{"compound": "TiSe2", "space_group": "R-3c, no. 167", "system": "element: Mg", "method": "r2SCAN+rVV10", "calculated bandgap of the Mg-filled structure [eV]": 0.00}